Relaxed structures from a DFT study of these cases:
- a layer of atomic H on the Co/Si-terminated CoSi2(110) surface; 9.9 H atoms/nm²
- subsurface interstitial H under the Co/Si-terminated CoSi2(110) surface
- inward diffusion of H at the Co/Si-terminated CoSi2(110) surface
- outward diffusion of H at the Co/Si-terminated CoSi2(110) surface
- the transition state for diffusion of H into the Co/Si-terminated CoSi2(110) surface

They can include metastable forms, forms that only their symmetry keeps from distorting, and reference structures, such as a clean host or a free molecule. Many lattices were held, and may come from another functional. Learned potentials proposed many of the starting structures, and made any amorphous part.

A slab (24 Co, 8 H and 48 Si atoms), relaxed in rev-vdW-DF2 with the first 24 atoms held:
80
Lattice="9.2596 0 0 -3.0865 8.73 0 0 0 23" pbc="T T F"
Si 0.772 1.091 5.5
Co 3.086 1.091 5.5
Si 5.401 1.091 5.5
Co 0 3.274 5.5
Si 2.315 3.274 5.5
Si 6.945 3.274 5.5
Si -0.772 5.456 5.5
Si 3.858 5.456 5.5
Co 6.173 5.456 5.5
Si 0.772 7.639 5.5
Co 3.086 7.639 5.5
Si 5.402 7.639 5.5
Co 0 0 7.39
Si 2.315 0 7.39
Si 6.945 0 7.39
Si -0.772 2.183 7.39
Si 3.858 2.183 7.39
Co 6.173 2.183 7.39
Si 0.772 4.365 7.39
Co 3.087 4.365 7.39
Si 5.401 4.365 7.39
Si -2.315 6.548 7.39
Co 0 6.548 7.39
Si 2.315 6.548 7.39
Si 0.768 1.084 9.289
Co 3.086 1.091 9.288
Si 5.404 1.099 9.289
Co 0 3.274 9.29
Si 2.318 3.282 9.29
Si 6.942 3.266 9.289
Si 3.855 5.448 9.29
Si -0.769 5.464 9.289
Co 6.173 5.456 9.29
Si 0.769 7.631 9.289
Co 3.087 7.639 9.288
Si 5.404 7.647 9.289
Co 0 0 11.184
Si 2.322 0.007 11.18
Si -0.764 2.191 11.183
Si 3.852 2.176 11.179
Co 6.173 2.183 11.185
Si 0.765 4.357 11.182
Co 3.086 4.365 11.185
Si 5.408 4.373 11.182
Co 0 6.547 11.185
Si 6.937 6.54 11.182
Si 2.321 6.555 11.179
Si 3.851 8.723 11.179
Si 0.772 1.056 13.084
Co 3.086 1.092 13.094
Si 5.401 1.125 13.085
Si 6.944 3.239 13.085
Co 0 3.274 13.103
Si 2.316 3.308 13.086
Si 3.857 5.423 13.086
Si -0.771 5.492 13.085
Co 6.173 5.456 13.102
Si 0.772 7.606 13.085
Co 3.086 7.639 13.093
Si 5.4 7.674 13.084
Co 0 0 15.03
Si 2.315 0.021 14.961
Si 3.856 2.164 14.961
Co 6.171 2.179 15.032
Si 8.481 2.192 14.954
Si 0.777 4.357 14.954
Co 3.087 4.366 15.033
Si 5.397 4.375 14.955
Si -2.308 6.538 14.955
Co 0.002 6.551 15.032
Si 2.318 6.568 14.962
Si 3.857 8.71 14.962
H 1.123 0.508 16.09
H 5.044 1.676 16.092
H 7.302 2.685 16.09
H 1.953 3.864 16.091
H 4.219 4.867 16.091
H -1.129 6.046 16.09
H 1.127 7.055 16.092
H 5.049 8.223 16.09

A slab (24 Co, 8 H and 48 Si atoms), relaxed in rev-vdW-DF2 with the first 24 atoms held:
80
Lattice="9.2596 0 0 -3.0865 8.73 0 0 0 23" pbc="T T F"
Si 0.772 1.091 5.5
Co 3.086 1.091 5.5
Si 5.401 1.091 5.5
Co 0 3.274 5.5
Si 2.315 3.274 5.5
Si 6.945 3.274 5.5
Si -0.772 5.456 5.5
Si 3.858 5.456 5.5
Co 6.173 5.456 5.5
Si 0.772 7.639 5.5
Co 3.086 7.639 5.5
Si 5.402 7.639 5.5
Co 0 0 7.39
Si 2.315 0 7.39
Si 6.945 0 7.39
Si -0.772 2.183 7.39
Si 3.858 2.183 7.39
Co 6.173 2.183 7.39
Si 0.772 4.365 7.39
Co 3.087 4.365 7.39
Si 5.401 4.365 7.39
Si -2.315 6.548 7.39
Co 0 6.548 7.39
Si 2.315 6.548 7.39
Si 0.764 1.084 9.292
Co 3.086 1.091 9.278
Si 5.408 1.099 9.291
Co 0 3.273 9.289
Si 2.321 3.279 9.288
Si 6.937 3.269 9.289
Si -0.766 5.459 9.285
Si 3.853 5.454 9.285
Co 6.173 5.457 9.305
Si 0.765 7.633 9.289
Co 3.086 7.64 9.285
Si 5.409 7.644 9.29
Si 2.315 0.001 11.162
Si -0.765 2.188 11.179
Si 3.858 2.181 11.163
Co 6.176 2.189 11.188
Si 0.768 4.353 11.181
Co 3.091 4.369 11.18
Si 5.412 4.384 11.207
Co -0.007 6.543 11.181
Si 6.932 6.531 11.207
Si 2.316 6.558 11.175
Si 3.852 8.728 11.172
Co 6.17 8.726 11.19
Co 3.085 1.091 13.044
Si 0.748 1.081 13.09
Si 5.423 1.098 13.088
Si 6.915 3.25 13.086
Co -0.01 3.272 13.103
Si 2.342 3.275 13.073
Si -0.725 5.467 13.08
Si 3.81 5.45 13.079
Si 0.748 7.638 13.075
Co 3.094 7.641 13.082
Si 5.425 7.664 13.088
Co 6.174 5.457 13.182
Si 5.348 4.261 14.89
Si -2.258 6.65 14.89
Co 0.015 0.025 15.043
Si 2.373 0.062 14.988
Si 3.795 2.124 14.987
Co 6.151 2.151 15.039
Si 8.484 2.189 14.959
Co 3.065 4.345 15.018
Si 0.748 4.379 14.953
Co 0.027 6.576 15.02
Si 2.356 6.558 14.969
Si 3.843 8.697 14.975
H 6.076 0.927 16.103
H 0.079 1.263 16.103
H 2.937 3.155 16.091
H 6.209 3.425 16.087
H -0.111 5.35 16.081
H 3.213 5.554 16.083
H 6.141 7.478 16.09
H 0.146 7.769 16.092

A slab (24 Co, 8 H and 48 Si atoms), relaxed in rev-vdW-DF2 with the first 24 atoms held:
80
Lattice="9.2596 0 0 -3.0865 8.73 0 0 0 23" pbc="T T F"
Si 0.772 1.091 5.5
Co 3.086 1.091 5.5
Si 5.401 1.091 5.5
Co 0 3.274 5.5
Si 2.315 3.274 5.5
Si 6.945 3.274 5.5
Si -0.772 5.456 5.5
Si 3.858 5.456 5.5
Co 6.173 5.456 5.5
Si 0.772 7.639 5.5
Co 3.086 7.639 5.5
Si 5.402 7.639 5.5
Co 0 0 7.39
Si 2.315 0 7.39
Si 6.945 0 7.39
Si -0.772 2.183 7.39
Si 3.858 2.183 7.39
Co 6.173 2.183 7.39
Si 0.772 4.365 7.39
Co 3.087 4.365 7.39
Si 5.401 4.365 7.39
Si -2.315 6.548 7.39
Co 0 6.548 7.39
Si 2.315 6.548 7.39
Si 0.77 1.086 9.287
Co 3.087 1.092 9.303
Si 5.405 1.092 9.287
Co 0.001 3.272 9.268
Si 2.325 3.276 9.289
Si 6.938 3.267 9.29
Si 3.854 5.449 9.294
Si -0.767 5.461 9.287
Co 6.174 5.453 9.273
Si 0.769 7.64 9.281
Co 3.089 7.638 9.303
Si 5.406 7.64 9.286
Si 0.776 4.371 11.142
Si 2.323 0.018 11.203
Si 3.843 2.164 11.21
Co 6.165 2.169 11.181
Si 8.483 2.179 11.151
Co 3.089 4.361 11.187
Si 5.407 4.362 11.162
Si -2.313 6.539 11.158
Co 0.013 6.557 11.173
Si 2.333 6.561 11.207
Co -3.084 8.727 11.178
Si 3.852 8.708 11.209
Co -0.006 3.294 13.002
Co 6.166 5.452 13.047
Si 0.734 1.095 13.08
Si 5.433 1.105 13.076
Si 2.316 3.293 13.087
Si 6.931 3.262 13.09
Si 3.837 5.428 13.088
Si -0.758 5.463 13.073
Si 0.739 7.612 13.073
Si 5.451 7.643 13.077
Co 3.08 1.081 13.177
Co 3.092 7.636 13.183
Si 6.995 0.105 14.919
Si 3.886 2.246 14.914
Si 2.25 6.466 14.903
Si -0.79 8.664 14.95
Co 9.25 0.003 15.015
Si -0.702 2.237 14.959
Co 6.172 2.224 15.018
Si 0.707 4.282 14.982
Co 3.071 4.36 15.044
Si 5.431 4.428 14.981
Co -0.045 6.511 15.028
Si 6.885 6.473 14.975
H 5.888 7.476 15.99
H 1.184 0.525 16.059
H 6.078 0.965 16.066
H 3.032 3.096 16.1
H 6.268 3.43 16.095
H -0.136 5.314 16.096
H 3.1 5.626 16.099
H 0.063 7.74 16.098

A slab (24 Co, 8 H and 48 Si atoms), relaxed in rev-vdW-DF2 with the first 24 atoms held:
80
Lattice="9.2596 0 0 -3.0865 8.73 0 0 0 23" pbc="T T F"
Si 0.772 1.091 5.5
Co 3.086 1.091 5.5
Si 5.401 1.091 5.5
Co 0 3.274 5.5
Si 2.315 3.274 5.5
Si 6.945 3.274 5.5
Si -0.772 5.456 5.5
Si 3.858 5.456 5.5
Co 6.173 5.456 5.5
Si 0.772 7.639 5.5
Co 3.086 7.639 5.5
Si 5.402 7.639 5.5
Co 0 0 7.39
Si 2.315 0 7.39
Si 6.945 0 7.39
Si -0.772 2.183 7.39
Si 3.858 2.183 7.39
Co 6.173 2.183 7.39
Si 0.772 4.365 7.39
Co 3.087 4.365 7.39
Si 5.401 4.365 7.39
Si -2.315 6.548 7.39
Co 0 6.548 7.39
Si 2.315 6.548 7.39
Si 0.769 1.089 9.284
Co 3.088 1.09 9.304
Si 5.408 1.095 9.285
Co 0.001 3.273 9.276
Si 2.324 3.279 9.292
Si 6.938 3.268 9.289
Si -0.767 5.462 9.289
Si 3.848 5.45 9.292
Co 6.171 5.458 9.276
Si 0.765 7.635 9.285
Co 3.085 7.639 9.303
Si 5.404 7.642 9.284
Co -0.001 0.001 11.177
Si 2.324 0.02 11.204
Si 3.844 2.17 11.202
Co 6.164 2.175 11.183
Si 8.484 2.186 11.16
Si 0.77 4.368 11.156
Co 3.086 4.365 11.194
Si 5.402 4.363 11.156
Si -2.312 6.545 11.161
Co 0.008 6.555 11.183
Si 2.329 6.561 11.202
Si 3.848 8.711 11.204
Co 0.006 3.278 13.04
Co 6.165 5.453 13.041
Si 0.729 1.094 13.07
Si 5.443 1.111 13.079
Si 2.331 3.297 13.093
Si 6.928 3.275 13.078
Si 3.839 5.434 13.093
Si -0.756 5.456 13.078
Si 0.729 7.62 13.079
Si 5.443 7.637 13.071
Co 3.095 1.094 13.175
Co 3.077 7.637 13.175
Si 6.98 0.101 14.895
Si 3.921 2.27 14.899
Si 2.251 6.463 14.901
Si -0.809 8.629 14.893
Co 0 0 15.01
Si -0.698 2.232 14.985
Co 6.212 2.232 15.027
Si 0.722 4.293 14.991
Si 5.448 4.438 14.991
Co -0.042 6.5 15.028
Si 6.87 6.499 14.985
Co 3.085 4.365 15.053
H 6.116 0.963 16.076
H 0.16 1.178 16.086
H 3.062 3.085 16.1
H 6.309 3.431 16.098
H -0.138 5.302 16.098
H 3.109 5.645 16.101
H 6.013 7.553 16.087
H 0.054 7.767 16.076

A slab (24 Co, 8 H and 48 Si atoms), relaxed in rev-vdW-DF2 with the first 24 atoms held:
80
Lattice="9.2596 0 0 -3.0865 8.73 0 0 0 23" pbc="T T F"
Si 0.772 1.091 5.5
Co 3.086 1.091 5.5
Si 5.401 1.091 5.5
Co 0 3.274 5.5
Si 2.315 3.274 5.5
Si 6.945 3.274 5.5
Si -0.772 5.456 5.5
Si 3.858 5.456 5.5
Co 6.173 5.456 5.5
Si 0.772 7.639 5.5
Co 3.086 7.639 5.5
Si 5.402 7.639 5.5
Co 0 0 7.39
Si 2.315 0 7.39
Si 6.945 0 7.39
Si -0.772 2.183 7.39
Si 3.858 2.183 7.39
Co 6.173 2.183 7.39
Si 0.772 4.365 7.39
Co 3.087 4.365 7.39
Si 5.401 4.365 7.39
Si -2.315 6.548 7.39
Co 0 6.548 7.39
Si 2.315 6.548 7.39
Si 0.767 1.085 9.292
Co 3.083 1.093 9.307
Si 5.402 1.089 9.282
Co 0 3.274 9.265
Si 2.32 3.278 9.292
Si 6.939 3.268 9.287
Si -0.766 5.463 9.288
Si 3.853 5.452 9.292
Co 6.173 5.456 9.265
Si 0.772 7.641 9.282
Co 3.09 7.637 9.307
Si 5.407 7.645 9.292
Si 8.483 2.183 11.148
Si 0.772 4.376 11.142
Si 5.401 4.354 11.142
Si -2.309 6.547 11.148
Co 0 0 11.193
Si 2.321 0.023 11.215
Si 3.839 2.164 11.215
Co 6.161 2.165 11.171
Co 3.087 4.365 11.185
Co 0.012 6.565 11.171
Si 2.334 6.567 11.215
Si 3.853 8.707 11.215
Co -0.004 3.299 12.999
Co 6.177 5.432 13
Si 0.726 1.097 13.1
Si 5.427 1.112 13.065
Si 2.319 3.302 13.089
Si 6.938 3.259 13.081
Si 3.855 5.429 13.089
Si -0.765 5.472 13.081
Si 0.746 7.619 13.065
Si 5.447 7.634 13.1
Co 3.073 1.084 13.196
Co 3.1 7.646 13.195
Si 6.998 0.094 14.94
Si 3.909 2.265 14.9
Si 2.264 6.465 14.9
Si -0.825 8.637 14.94
Co 0 0 15.034
Co 6.192 2.222 15.009
Si -0.705 2.261 14.951
Si 0.719 4.284 14.981
Co 3.086 4.365 15.043
Si 5.454 4.446 14.982
Co -0.019 6.508 15.009
Si 6.878 6.469 14.952
H 1.173 0.441 16.107
H 6.094 0.985 16.072
H 3.062 3.104 16.102
H 6.3 3.416 16.085
H -0.127 5.314 16.085
H 3.111 5.627 16.102
H 0.08 7.746 16.071
H 4.999 8.291 16.107

A slab (24 Co, 8 H and 48 Si atoms), relaxed in rev-vdW-DF2 with the first 24 atoms held:
80
Lattice="9.2596 0 0 -3.0865 8.73 0 0 0 23" pbc="T T F"
Si 0.772 1.091 5.5
Co 3.086 1.091 5.5
Si 5.401 1.091 5.5
Co 0 3.274 5.5
Si 2.315 3.274 5.5
Si 6.945 3.274 5.5
Si -0.772 5.456 5.5
Si 3.858 5.456 5.5
Co 6.173 5.456 5.5
Si 0.772 7.639 5.5
Co 3.086 7.639 5.5
Si 5.402 7.639 5.5
Co 0 0 7.39
Si 2.315 0 7.39
Si 6.945 0 7.39
Si -0.772 2.183 7.39
Si 3.858 2.183 7.39
Co 6.173 2.183 7.39
Si 0.772 4.365 7.39
Co 3.087 4.365 7.39
Si 5.401 4.365 7.39
Si -2.315 6.548 7.39
Co 0 6.548 7.39
Si 2.315 6.548 7.39
Si 0.769 1.091 9.282
Co 3.09 1.09 9.285
Si 5.41 1.096 9.289
Co 0.005 3.281 9.275
Si 2.328 3.277 9.293
Si 6.942 3.268 9.289
Si -0.763 5.465 9.294
Si 3.858 5.452 9.286
Co 6.178 5.454 9.284
Si 0.763 7.632 9.294
Co 3.081 7.636 9.3
Si 5.402 7.635 9.28
Si 2.314 0.009 11.176
Si -0.763 2.186 11.16
Si 3.866 2.179 11.175
Co 6.187 2.172 11.189
Si 0.783 4.371 11.164
Co 3.1 4.371 11.178
Si 5.415 4.357 11.176
Si 6.942 6.529 11.181
Co -0.003 6.558 11.204
Si 2.32 6.559 11.209
Si 3.84 8.707 11.202
Co 6.162 8.723 11.164
Si 0.774 1.136 13.024
Co 0.011 3.302 13.033
Si 5.398 7.585 13.004
Co 3.111 1.089 13.073
Si 5.433 1.104 13.089
Si 6.95 3.232 13.119
Si 2.358 3.274 13.081
Si 3.848 5.408 13.094
Co 6.172 5.421 13.083
Si -0.75 5.469 13.116
Si 0.712 7.622 13.129
Co 3.074 7.617 13.171
H -2.06 7.882 14.034
Si 7.044 0.074 14.869
Si 2.293 6.432 14.912
Co -3.011 8.651 14.885
Si 3.867 2.125 14.995
Si -0.632 2.157 14.976
Co 6.209 2.168 15.042
Si 0.761 4.279 14.975
Co 3.104 4.307 15.037
Si 5.44 4.344 14.988
Si 2.437 0.082 15.102
Si 6.943 6.318 15.127
Co 0.022 6.485 15.083
H 6.081 7.467 16.022
H 6.203 0.868 16.082
H 3.005 3.122 16.118
H 6.3 3.359 16.121
H 3.164 5.574 16.087
H -0.015 5.279 16.153
H 0.135 7.669 16.158

A slab (24 Co, 8 H and 48 Si atoms), relaxed in rev-vdW-DF2 with the first 24 atoms held:
80
Lattice="9.2596 0 0 -3.0865 8.73 0 0 0 23" pbc="T T F"
Si 0.772 1.091 5.5
Co 3.086 1.091 5.5
Si 5.401 1.091 5.5
Co 0 3.274 5.5
Si 2.315 3.274 5.5
Si 6.945 3.274 5.5
Si -0.772 5.456 5.5
Si 3.858 5.456 5.5
Co 6.173 5.456 5.5
Si 0.772 7.639 5.5
Co 3.086 7.639 5.5
Si 5.402 7.639 5.5
Co 0 0 7.39
Si 2.315 0 7.39
Si 6.945 0 7.39
Si -0.772 2.183 7.39
Si 3.858 2.183 7.39
Co 6.173 2.183 7.39
Si 0.772 4.365 7.39
Co 3.087 4.365 7.39
Si 5.401 4.365 7.39
Si -2.315 6.548 7.39
Co 0 6.548 7.39
Si 2.315 6.548 7.39
Si 0.777 1.085 9.283
Co 3.095 1.087 9.287
Si 5.413 1.095 9.294
Co 0.006 3.28 9.263
Si 2.326 3.274 9.292
Si 6.936 3.274 9.287
Si 3.843 5.449 9.293
Si -0.772 5.457 9.286
Co 6.167 5.459 9.286
Si 0.77 7.629 9.291
Co 3.089 7.639 9.313
Si 5.406 7.642 9.289
Si 8.491 2.17 11.098
Si 3.855 2.174 11.178
Co 6.176 2.184 11.192
Si 0.761 4.338 11.184
Co 3.076 4.36 11.194
Si 5.395 4.37 11.172
Co 0.008 6.529 11.188
Si 6.944 6.532 11.177
Si 2.329 6.563 11.222
Co -3.08 8.726 11.181
Si -0.756 8.724 11.172
Si 3.851 8.71 11.22
Co -0.056 3.206 13.043
Si 0.818 1.023 13.1
Co 3.125 1.073 13.087
Si 5.44 1.113 13.103
Si 2.324 3.255 13.09
Si 6.839 3.291 13.112
Si -0.764 5.434 13.082
Si 3.826 5.422 13.093
Co 6.149 5.46 13.085
Si 0.722 7.614 13.097
Si 5.454 7.645 13.086
Co 3.095 7.639 13.201
H 8.319 2.06 13.418
Si 7.016 0.115 14.918
Si 2.256 6.43 14.89
Si 2.347 0.018 15.036
Si 3.831 2.137 14.989
Si 0.696 4.275 14.974
Co 3.051 4.314 15.035
Si 5.408 4.402 15.007
Co -0.021 6.494 15.023
Si 6.911 6.489 15
Co -3.063 8.686 15.003
Co 6.161 2.214 15.071
Si -0.62 2.178 15.258
H 6.113 0.916 16.1
H 2.966 3.106 16.108
H 6.234 3.425 16.144
H -0.115 5.337 16.12
H 3.089 5.58 16.094
H 6.005 7.472 16.072
H 0.146 7.671 16.097

A slab (24 Co, 8 H and 48 Si atoms), relaxed in rev-vdW-DF2 with the first 24 atoms held:
80
Lattice="9.2596 0 0 -3.0865 8.73 0 0 0 23" pbc="T T F"
Si 0.772 1.091 5.5
Co 3.086 1.091 5.5
Si 5.401 1.091 5.5
Co 0 3.274 5.5
Si 2.315 3.274 5.5
Si 6.945 3.274 5.5
Si -0.772 5.456 5.5
Si 3.858 5.456 5.5
Co 6.173 5.456 5.5
Si 0.772 7.639 5.5
Co 3.086 7.639 5.5
Si 5.402 7.639 5.5
Co 0 0 7.39
Si 2.315 0 7.39
Si 6.945 0 7.39
Si -0.772 2.183 7.39
Si 3.858 2.183 7.39
Co 6.173 2.183 7.39
Si 0.772 4.365 7.39
Co 3.087 4.365 7.39
Si 5.401 4.365 7.39
Si -2.315 6.548 7.39
Co 0 6.548 7.39
Si 2.315 6.548 7.39
Si 0.767 1.093 9.288
Co 3.087 1.094 9.3
Si 5.404 1.096 9.295
Co -0.007 3.273 9.297
Si 2.314 3.272 9.286
Si 6.933 3.266 9.297
Si 3.859 5.44 9.286
Si -0.772 5.452 9.274
Co 6.174 5.454 9.288
Si 0.776 7.644 9.272
Co 3.101 7.638 9.272
Si 5.417 7.642 9.29
Co 0.01 6.539 11.143
Si 2.346 6.523 11.132
Co 0.006 0.018 11.182
Si 2.318 0.005 11.184
Si 6.954 0.016 11.151
Si 3.836 2.143 11.227
Si -0.768 2.21 11.215
Co 6.162 2.185 11.201
Si 0.76 4.343 11.198
Co 3.085 4.335 11.184
Si 5.402 4.372 11.183
Si -2.314 6.555 11.167
Si 0.855 7.573 12.951
Co 3.106 7.664 13.019
Si 0.714 1.087 13.119
Si 5.396 1.111 13.105
Si 2.344 3.276 13.098
Si 6.893 3.269 13.116
Si -0.763 5.513 13.071
Si 3.829 5.473 13.068
Co 6.174 5.47 13.069
Si 5.431 7.662 13.087
Co 3.034 1.025 13.173
Co -0.013 3.318 13.166
H -0.254 8.311 14.03
Si 8.44 2.13 14.929
Si 0.789 4.54 14.889
Si 3.752 2.23 15.034
Co 6.085 2.196 15.044
Co 3.081 4.445 15.013
Si 5.419 4.423 14.973
Si 6.897 6.55 14.968
Co -0.026 6.691 14.99
Si 2.347 6.663 14.972
Si 3.771 8.721 14.984
Co 6.071 8.724 15.031
Si 2.135 0.402 15.473
H -0.084 5.407 16.039
H 5.953 0.974 16.084
H 6.221 3.427 16.107
H 3.22 5.63 16.076
H 5.966 7.47 16.07
H -0.003 7.921 16.132
H 2.947 3.358 16.153

A slab (24 Co, 8 H and 48 Si atoms), relaxed in rev-vdW-DF2 with the first 24 atoms held:
80
Lattice="9.2596 0 0 -3.0865 8.73 0 0 0 23" pbc="T T F"
Si 0.772 1.091 5.5
Co 3.086 1.091 5.5
Si 5.401 1.091 5.5
Co 0 3.274 5.5
Si 2.315 3.274 5.5
Si 6.945 3.274 5.5
Si -0.772 5.456 5.5
Si 3.858 5.456 5.5
Co 6.173 5.456 5.5
Si 0.772 7.639 5.5
Co 3.086 7.639 5.5
Si 5.402 7.639 5.5
Co 0 0 7.39
Si 2.315 0 7.39
Si 6.945 0 7.39
Si -0.772 2.183 7.39
Si 3.858 2.183 7.39
Co 6.173 2.183 7.39
Si 0.772 4.365 7.39
Co 3.087 4.365 7.39
Si 5.401 4.365 7.39
Si -2.315 6.548 7.39
Co 0 6.548 7.39
Si 2.315 6.548 7.39
Si 0.768 1.09 9.277
Co 3.088 1.093 9.339
Si 5.406 1.093 9.279
Co 0.003 3.275 9.28
Si 2.325 3.278 9.288
Si 6.943 3.267 9.289
Si 3.854 5.448 9.29
Si -0.76 5.465 9.294
Co 6.177 5.454 9.269
Si 0.764 7.634 9.288
Co 3.086 7.639 9.281
Si 5.407 7.641 9.287
Si 5.4 4.356 11.146
Si -2.307 6.548 11.141
Co 0.021 0.003 11.174
Si -0.767 2.19 11.167
Co 6.163 2.173 11.183
Co 3.087 4.349 11.186
Si 0.767 4.364 11.167
Si 2.321 6.542 11.161
Co 0.006 6.564 11.2
Si 3.867 8.721 11.164
Si 2.334 0.023 11.251
Si 3.843 2.155 11.25
Co 6.18 5.442 12.997
Si 5.396 7.611 13.032
Si 0.701 1.07 13.093
Si 5.465 1.1 13.084
Co 0.024 3.276 13.068
Si 2.34 3.315 13.081
Si 6.957 3.263 13.078
Si -0.755 5.447 13.081
Si 3.843 5.471 13.074
Si 0.739 7.594 13.114
Co 3.058 7.644 13.054
Co 3.079 1.086 13.327
Si 4.045 2.498 14.841
Si 0.795 4.324 14.943
Si -1.018 8.441 14.912
H 3.073 1.095 14.975
Si -0.67 2.129 14.982
Co 6.221 2.237 15.004
Co 3.121 4.462 15.031
Si 5.519 4.465 15.002
Si 6.848 6.408 14.996
Si 2.312 6.632 14.998
Co 6.041 8.616 14.96
Si 3.758 8.71 14.999
Co -0.032 6.466 15.053
H 5.807 7.419 15.994
H 6.016 1.044 16.075
H 3.099 3.183 16.073
H 6.422 3.388 16.088
H -0.047 5.225 16.11
H 3.171 5.656 16.111
H -0.038 7.724 16.106

A slab (24 Co, 8 H and 48 Si atoms), relaxed in rev-vdW-DF2 with the first 24 atoms held:
80
Lattice="9.2596 0 0 -3.0865 8.73 0 0 0 23" pbc="T T F"
Si 0.772 1.091 5.5
Co 3.086 1.091 5.5
Si 5.401 1.091 5.5
Co 0 3.274 5.5
Si 2.315 3.274 5.5
Si 6.945 3.274 5.5
Si -0.772 5.456 5.5
Si 3.858 5.456 5.5
Co 6.173 5.456 5.5
Si 0.772 7.639 5.5
Co 3.086 7.639 5.5
Si 5.402 7.639 5.5
Co 0 0 7.39
Si 2.315 0 7.39
Si 6.945 0 7.39
Si -0.772 2.183 7.39
Si 3.858 2.183 7.39
Co 6.173 2.183 7.39
Si 0.772 4.365 7.39
Co 3.087 4.365 7.39
Si 5.401 4.365 7.39
Si -2.315 6.548 7.39
Co 0 6.548 7.39
Si 2.315 6.548 7.39
Si 0.769 1.091 9.282
Co 3.089 1.097 9.279
Si 5.41 1.096 9.29
Co 0.009 3.278 9.292
Si 2.327 3.283 9.3
Si 6.949 3.272 9.287
Si 3.854 5.449 9.292
Si -0.77 5.459 9.287
Co 6.171 5.454 9.289
Si 0.764 7.639 9.288
Co 3.084 7.636 9.278
Si 5.402 7.638 9.285
Si 2.307 0.007 11.167
Co 9.252 0.003 11.17
Si -0.745 2.203 11.196
Si 3.86 2.173 11.178
Co 6.192 2.185 11.184
Si 0.773 4.359 11.195
Co 3.099 4.361 11.201
Si 5.411 4.371 11.192
Co -0.009 6.549 11.178
Si 2.309 6.546 11.167
Si 6.933 6.541 11.187
Si 3.855 8.717 11.172
Si 5.397 1.044 13.029
Si 0.738 1.078 13.086
Co 3.071 1.08 13.06
Co 0.033 3.317 13.136
Si 2.356 3.296 13.119
Si 6.983 3.28 13.059
Si 3.817 5.435 13.123
Co 6.158 5.447 13.104
Si -0.771 5.502 13.087
Si 0.715 7.635 13.098
Co 3.065 7.616 13.059
Si 5.408 7.645 13.066
H 5.121 2.893 14.026
Si 8.491 2.137 14.938
Co 6.066 2.206 14.946
Si 2.261 0.078 15.01
Si 0.74 4.432 14.969
Si 6.909 6.538 14.985
Si 2.302 6.65 14.986
Si 3.79 8.712 14.969
Co 6.092 8.705 14.98
Si 3.642 2.161 15.077
Co 3.055 4.417 15.104
Si 5.373 4.53 15.118
Co -0.027 6.587 15.052
H 5.969 0.969 16.01
H 6.249 3.427 16.04
H 1.854 3.873 16.1
H -0.098 5.367 16.126
H 3.249 5.698 16.07
H 5.997 7.504 16.067
H 0.061 7.786 16.113

A slab (24 Co, 8 H and 48 Si atoms), relaxed in rev-vdW-DF2 with the first 24 atoms held:
80
Lattice="9.2596 0 0 -3.0865 8.73 0 0 0 23" pbc="T T F"
Si 0.772 1.091 5.5
Co 3.086 1.091 5.5
Si 5.401 1.091 5.5
Co 0 3.274 5.5
Si 2.315 3.274 5.5
Si 6.945 3.274 5.5
Si -0.772 5.456 5.5
Si 3.858 5.456 5.5
Co 6.173 5.456 5.5
Si 0.772 7.639 5.5
Co 3.086 7.639 5.5
Si 5.402 7.639 5.5
Co 0 0 7.39
Si 2.315 0 7.39
Si 6.945 0 7.39
Si -0.772 2.183 7.39
Si 3.858 2.183 7.39
Co 6.173 2.183 7.39
Si 0.772 4.365 7.39
Co 3.087 4.365 7.39
Si 5.401 4.365 7.39
Si -2.315 6.548 7.39
Co 0 6.548 7.39
Si 2.315 6.548 7.39
Si 0.764 1.076 9.293
Co 3.078 1.101 9.301
Si 5.405 1.091 9.287
Co -0.003 3.278 9.27
Si 2.332 3.286 9.299
Si 6.934 3.263 9.287
Si -0.766 5.466 9.281
Si 3.86 5.45 9.289
Co 6.18 5.45 9.279
Si 0.772 7.645 9.28
Co 3.091 7.638 9.305
Si 5.409 7.632 9.284
Si 8.44 2.122 11.093
Si 0.813 4.433 11.095
Si 2.331 0.007 11.196
Si 3.861 2.161 11.202
Co 6.17 2.151 11.196
Si 5.439 4.347 11.169
Co 3.127 4.373 11.201
Si -2.291 6.512 11.171
Co 0.028 6.568 11.177
Si 2.356 6.563 11.22
Si 3.856 8.678 11.226
Co 6.173 8.688 11.192
H 0.946 2.567 11.882
Co 0.128 3.191 12.935
Si 0.801 0.954 13.141
Co 3.14 1.054 13.138
Si 5.467 1.078 13.101
Si 7.008 3.207 13.107
Si 2.474 3.275 13.142
Si -0.69 5.401 13.06
Si 3.904 5.407 13.109
Co 6.238 5.388 13.066
Si 0.756 7.597 13.104
Si 5.485 7.571 13.086
Co 3.123 7.599 13.203
Si 7.049 0.063 14.912
Si 2.307 6.4 14.908
Si 3.916 2.12 15.006
Si -0.591 2.159 14.978
Co 6.248 2.17 15.036
Si 0.78 4.23 14.962
Si 5.502 4.366 15.006
Co 0.028 6.443 15.015
Si 6.962 6.424 15.006
Co 6.208 8.627 15.014
Si -0.715 8.692 15.044
Co 3.154 4.305 15.077
H 6.176 0.916 16.092
H 3.096 3.068 16.148
H 6.349 3.373 16.115
H -0.072 5.282 16.1
H 3.158 5.601 16.117
H 6.018 7.403 16.056
H 0.191 7.621 16.095
